Cu5F14 (P-1)
functional: DFT (r2SCAN)
maximum magnetic moment on an individual atom: 1.18 Bohr magnetons
spontaneous magnetization: 0.50 T

dititanium nitride (Ti₂N) (P6₃mc)
functional: DFT (r2SCAN)
maximum magnetic moment on an individual atom: 0.28 Bohr magnetons
spontaneous magnetization: 0.22 T
absolute value of the spin polarization at E_F: 36 %
energy advantage of parallel spin alignment over the best alternative arrangement: 5 meV per magnetic atom

Ti₂VRh₃As₃ (Imm2)
functional: DFT (r2SCAN)
remark: the magnetic order is undecided
maximum magnetic moment on an individual atom: 1.21 Bohr magnetons
spontaneous magnetization: 0.08 T
absolute value of the spin polarization at E_F: 100 %
energy advantage of parallel spin alignment over the best alternative arrangement: 1 meV per magnetic atom

MoCoNi₆ (P6₃/mmc)
functional: DFT (r2SCAN)
maximum magnetic moment on an individual atom: 2.23 Bohr magnetons
spontaneous magnetization: 0.58 T
absolute value of the spin polarization at E_F: 12 %
energy advantage of parallel spin alignment over the best alternative arrangement: 86 meV per magnetic atom

FeMo₂O₆ (P4₂/mnm)
functional: r2SCAN+U
maximum magnetic moment on an individual atom: 3.94 Bohr magnetons
spontaneous magnetization: 0.23 T
energy advantage of parallel spin alignment over the best alternative arrangement: -114 meV per magnetic atom

tetragonal Mn2NiGa (I-4m2)
functional: DFT (r2SCAN)
maximum magnetic moment on an individual atom: 3.64 Bohr magnetons
spontaneous magnetization: 0.14 T
absolute value of the spin polarization at E_F: 8 %
energy advantage of parallel spin alignment over the best alternative arrangement: -184 meV per magnetic atom

K₂Ra₂V₃F₁₂ (P3m1)
functional: r2SCAN+U
remark: the magnetic order is undecided
maximum magnetic moment on an individual atom: 2.23 Bohr magnetons
spontaneous magnetization: 0.12 T
energy advantage of parallel spin alignment over the best alternative arrangement: -73 meV per magnetic atom

Rb₂Nb₂F₁₁ (I4/mmm)
functional: DFT (r2SCAN)
remark: the magnetic order is undecided
maximum magnetic moment on an individual atom: 0.22 Bohr magnetons
spontaneous magnetization: 0.04 T
energy advantage of parallel spin alignment over the best alternative arrangement: 1 meV per magnetic atom